When an interstitial Mo atom in alpha-Al2O3 in #167 (net spin 1 μB at charge -1 and 0 μB at charge -2) is calculated with HISS (remark: one charge is never the lowest (negative U); such barriers missed their lab check, and real ones can be far lower), the classical electron-capture energy barrier from the crossing of the configuration-coordinate curves, initial charge -1 is 0.15 eV and the Marcus electron-capture barrier, q = -1 is 0.14 eV.